DFT results

HSE06 on r2SCAN geometries run on InGaZnO4 in a low-density amorphous state at 4.75 g/cm³, O atom (bonded to 2 Ga and 1 Zn; 3.37 Å from the defect) at an O vacancy holding one H (charge -1; as H on metal; the missing O was bonded to 3 In; nearest metals In at 2.0 Å, In at 2.2 Å, In at 2.3 Å, Ga at 3.2 Å and Zn at 3.6 Å) (remark: such values missed their lab check; a learned potential made the glass; it may ionize in a larger cell; metals trap two of the electrons, and in HSE06 such forms are almost never as stable as charge +1) finished: ¹⁷O quadrupole coupling C_Q (eQV_zz/h) = 5.91 MHz
DFT (r2SCAN) run on non-crystalline Ga2O3, O atom (bonded to 3 Ga; 3.74 Å from the defect) at an O vacancy holding one H (charge -1; as H on metal; the missing O was bonded to 3 Ga; nearest metals Ga at 1.7 Å, Ga at 1.8 Å, Ga at 2.5 Å, Ga at 3.0 Å and Ga at 3.7 Å) (remark: such values missed their lab check; a learned potential made the glass; metals trap two of the electrons, and in HSE06 such forms are almost never as stable as charge +1) finished: ¹⁷O quadrupole coupling C_Q (eQV_zz/h) = 3.30 MHz, EFG tensor asymmetry = 0.69
r2SCAN with semicore states run on In-Ga-O in the amorphous phase (In:Ga at. ratio 1:1), O atom (bonded to 4 In at 2.15 to 2.24 Å), pristine, quenched model 4 (remark: such values missed their lab check; a learned potential made the glass) finished: ¹⁷O quadrupole coupling C_Q (eQV_zz/h) = 2.70 MHz
DFT (r2SCAN) run on amorphous InGaZnO_x (In/Ga/Zn molar ratio 2/1/1), O atom (bonded to 2 In and 2 Zn; 3.03 Å from the defect) at an O vacancy (charge 0; the missing O was bonded to 2 In and 1 Ga; nearest metals Ga at 1.6 Å, In at 1.9 Å, In at 2.6 Å, Zn at 2.7 Å and Zn at 2.9 Å) (remark: such values missed their lab check; a learned potential made the glass) finished: ¹⁷O quadrupole coupling C_Q (eQV_zz/h) = 1.86 MHz, EFG tensor asymmetry = 0.26
LAK on r2SCAN geometries run on In-Zn-O in the amorphous phase (In:Zn at. ratio 1:3), O atom (bonded to 2 In and 2 Zn; 2.96 Å from the defect) at interstitial H (charge -1; as a hydroxyl; nearest metals Zn at 2.3 Å, Zn at 2.5 Å, Zn at 2.6 Å, In at 2.7 Å and Zn at 3.0 Å) (remark: such values missed their lab check; a learned potential made the glass; it may ionize in a larger cell; metals trap two of the electrons, and in HSE06 such forms are almost never as stable as charge +1) finished: ¹⁷O quadrupole coupling C_Q (eQV_zz/h) = 1.33 MHz
LAK on r2SCAN geometries run on amorphous In-Ga-Zn oxide (In:Ga:Zn = 1:3:2), O atom (bonded to 1 In, 2 Ga and 1 Zn at 1.91 to 2.33 Å), defect-free, quenched sample 1 (remark: such values missed their lab check; a learned potential made the glass; the sign means little, as η is near 1) finished: ¹⁷O quadrupole coupling C_Q (eQV_zz/h) = 1.81 MHz
HSE06 on r2SCAN geometries run on amorphous In-Zn oxide (In:Zn = 1:1), O atom (bonded to 3 In and 1 Zn; 3.83 Å from the defect) (the lower in coupling of 2 such) at an O vacancy (charge +2; the missing O was bonded to 4 In; nearest metals In at 1.8 Å, In at 2.3 Å, In at 2.7 Å, In at 2.7 Å and In at 3.4 Å) (remark: such values missed their lab check; a learned potential made the glass; the structure isn't a minimum in HSE06; includes a lasting rearrangement of the glass) finished: ¹⁷O quadrupole coupling C_Q (eQV_zz/h) = -2.21 MHz
LAK on r2SCAN geometries run on amorphous InGaZnO_x (In/Ga/Zn molar ratio 5/1/3), O atom (bonded to 4 In at 2.18 to 2.33 Å), pristine, quenched model 4 (remark: such values missed their lab check; a learned potential made the glass) finished: ¹⁷O quadrupole coupling C_Q (eQV_zz/h) = 1.98 MHz
HSE06 on r2SCAN geometries run on amorphous InGaZnO_x (In/Ga/Zn molar ratio 1/3/6), O atom (bonded to 1 In, 1 Ga and 1 Zn; 1.67 Å from the defect) at interstitial H (charge -1; as a hydroxyl; nearest metals Ga at 2.4 Å, Zn at 2.6 Å, In at 2.7 Å, In at 2.7 Å and Zn at 3.0 Å) (remark: such values missed their lab check; a learned potential made the glass; metals trap two of the electrons, and in HSE06 such forms are almost never as stable as charge +1) finished: ¹⁷O quadrupole coupling C_Q (eQV_zz/h) = -4.89 MHz
DFT (r2SCAN) run on amorphous InGaZnO_x (In/Ga/Zn molar ratio 4/2/3), O atom (bonded to 1 In, 1 Ga and 1 Zn at 1.82 to 2.03 Å), pristine, quenched model 4 (remark: such values missed their lab check; a learned potential made the glass) finished: ¹⁷O quadrupole coupling C_Q (eQV_zz/h) = 4.44 MHz, EFG tensor asymmetry = 0.52
DFT (r2SCAN) run on amorphous InGaZnO_x (In/Ga/Zn molar ratio 2/2/1), O atom (bonded to 2 In and 1 Ga; 3.63 Å from the defect) at interstitial H (charge +1; as a hydroxyl; nearest metals Ga at 2.3 Å, Zn at 2.5 Å, Zn at 2.9 Å, In at 3.0 Å and In at 3.1 Å) (remark: such values missed their lab check; a learned potential made the glass) finished: ¹⁷O quadrupole coupling C_Q (eQV_zz/h) = 5.14 MHz, EFG tensor asymmetry = 0.40
LAK on r2SCAN geometries run on amorphous In-Ga-Zn oxide (In:Ga:Zn = 2:1:2), O atom (bonded to 2 In, 1 Ga and 1 Zn; 3.00 Å from the defect) at interstitial H (charge -1; as a hydroxyl; nearest metals In at 2.6 Å, Zn at 2.7 Å, In at 2.7 Å, In at 2.7 Å and In at 2.8 Å) (remark: such values missed their lab check; a learned potential made the glass; it may ionize in a larger cell; metals trap two of the electrons, and in HSE06 such forms are almost never as stable as charge +1; includes a lasting rearrangement of the glass) finished: ¹⁷O quadrupole coupling C_Q (eQV_zz/h) = -1.40 MHz
DFT (r2SCAN) run on amorphous InGaZnO_x (In/Ga/Zn molar ratio 3/1/2), O atom (bonded to 3 In; 3.64 Å from the defect) at interstitial H (charge -1; as H on metal; nearest metals Zn at 1.6 Å, Zn at 1.7 Å, Ga at 3.1 Å, In at 3.3 Å and In at 3.3 Å) (remark: such values missed their lab check; a learned potential made the glass; usually not the lowest form at this charge) finished: ¹⁷O quadrupole coupling C_Q (eQV_zz/h) = 5.28 MHz, EFG tensor asymmetry = 0.21
HSE06 on r2SCAN geometries run on non-crystalline In2O3, O atom (bonded to 4 In; to 3 In without the defect; 3.79 Å from the defect) at interstitial H (charge -1; as a hydroxyl; nearest metals In at 2.6 Å, In at 2.7 Å, In at 2.8 Å, In at 2.9 Å and In at 2.9 Å) (remark: such values missed their lab check; a learned potential made the glass; it may ionize in a larger cell; metals trap two of the electrons, and in HSE06 such forms are almost never as stable as charge +1; includes a lasting rearrangement of the glass) finished: ¹⁷O quadrupole coupling C_Q (eQV_zz/h) = -1.50 MHz
LAK on r2SCAN geometries run on In-Ga-O in the amorphous phase (In:Ga at. ratio 1:2), O atom (bonded to 3 Ga; 2.65 Å from the defect) at interstitial H (charge -1; as H on metal; nearest metals Ga at 1.5 Å, Ga at 2.2 Å, Ga at 2.8 Å, Ga at 3.1 Å and Ga at 3.7 Å) (remark: such values missed their lab check; a learned potential made the glass; usually not the lowest form at this charge; includes a lasting rearrangement of the glass) finished: ¹⁷O quadrupole coupling C_Q (eQV_zz/h) = 4.75 MHz
HSE06 on r2SCAN geometries run on amorphous InGaZnO_x (In/Ga/Zn molar ratio 1/4/1), O atom (bonded to 1 In and 2 Ga; 2.95 Å from the defect) at interstitial H (charge -1; as H on metal; nearest metals Ga at 1.6 Å, Ga at 2.9 Å, Ga at 3.1 Å, In at 3.2 Å and In at 3.2 Å) (remark: such values missed their lab check; a learned potential made the glass; usually not the lowest form at this charge; includes a lasting rearrangement of the glass) finished: ¹⁷O quadrupole coupling C_Q (eQV_zz/h) = 6.40 MHz
LAK on r2SCAN geometries run on amorphous In-Ga-Zn oxide (In:Ga:Zn = 1:2:1), O atom (bonded to 2 In and 2 Zn; 3.38 Å from the defect) at an O vacancy holding one H (charge -1; as H on metal; the missing O was bonded to 1 In, 2 Ga and 1 Zn; nearest metals Ga at 1.8 Å, In at 2.0 Å, In at 2.2 Å, Zn at 2.5 Å and In at 3.2 Å) (remark: such values missed their lab check; a learned potential made the glass; the structure isn't a minimum in HSE06; metals trap two of the electrons, and in HSE06 such forms are almost never as stable as charge +1; the sign means little, as η is near 1) finished: ¹⁷O quadrupole coupling C_Q (eQV_zz/h) = -1.67 MHz
HSE06 on r2SCAN geometries run on amorphous InGaZnO_x (In/Ga/Zn molar ratio 4/1/1), O atom (bonded to 2 In and 2 Ga; 3.40 Å from the defect) at interstitial H (charge +1; as a hydroxyl; nearest metals In at 2.7 Å, Ga at 2.7 Å, In at 2.7 Å, In at 2.8 Å and In at 2.9 Å) (remark: such values missed their lab check; a learned potential made the glass) finished: ¹⁷O quadrupole coupling C_Q (eQV_zz/h) = 2.96 MHz
HSE06 on r2SCAN geometries run on amorphous In-Ga-Zn oxide (In:Ga:Zn = 1:1:2), O atom (bonded to 1 In and 2 Zn; 3.54 Å from the defect) at interstitial H (charge +1; as a hydroxyl; nearest metals Zn at 2.5 Å, Zn at 2.6 Å, In at 2.8 Å, Zn at 2.8 Å and Zn at 2.9 Å) (remark: such values missed their lab check; a learned potential made the glass) finished: ¹⁷O quadrupole coupling C_Q (eQV_zz/h) = 5.29 MHz
LAK on r2SCAN geometries run on amorphous In-Ga oxide (In:Ga = 3:1), O atom (bonded to 3 In and 1 Ga; 3.70 Å from the defect) at an O vacancy holding two H (charge 0; as two H on metals; the missing O was bonded to 1 In and 2 Ga; nearest metals Ga at 1.8 Å, In at 2.2 Å, Ga at 2.5 Å, Ga at 2.9 Å and Ga at 3.5 Å) (remark: such values missed their lab check; a learned potential made the glass) finished: ¹⁷O quadrupole coupling C_Q (eQV_zz/h) = -2.42 MHz
DFT (r2SCAN) run on amorphous In-Ga-Zn oxide (In:Ga:Zn = 5:1:6), O atom (bonded to 2 In and 1 Zn; 2.76 Å from the defect) at an O vacancy holding one H (charge -1; as H on metal; the missing O was bonded to 3 In; nearest metals In at 1.9 Å, In at 2.2 Å, In at 2.4 Å, In at 2.5 Å and Ga at 3.6 Å) (remark: such values missed their lab check; a learned potential made the glass; it may ionize in a larger cell; metals trap two of the electrons, and in HSE06 such forms are almost never as stable as charge +1; includes a lasting rearrangement of the glass) finished: ¹⁷O quadrupole coupling C_Q (eQV_zz/h) = 5.24 MHz, EFG tensor asymmetry = 0.15